Within HSE06, a vanadium atom occupying a Si lattice site in α-Si$_3$N$_4$ (Wyckoff position 6c, coordinated by 4 N at an average distance of 1.74 Å) is found to have a shortest V–N separation, defect charge +1 of 1.78 Å, a V dopant offset from the lattice site at q = +1 of 0.04 Å, a shortest V–N separation, defect charge 0 of 1.82 Å, a V dopant offset from the lattice site at q = 0 of 0.12 Å, a shortest V–N separation, defect charge -1 of 1.87 Å and a V dopant offset from the lattice site at q = -1 of 0.20 Å.